DFT results

formula	symmetry	system	method	result
C1 Ge1 Sn2	P-4m2	biaxial ε∥ = -2%, (001) plane	DFT-r2SCAN	lattice parameter a 3.855 Å; c lattice constant 5.760 Å; ρ_calc 6.249 g cm⁻³; average nearest-neighbor distance 2.343 Å; minimum first-shell distance around C 2.273 Å; first-shell C bond distance (max.) 2.273 Å
Cu3 Na1 O2	R-3m	at 2.5 GPa	BLYP	CBM effective mass 2.76 m₀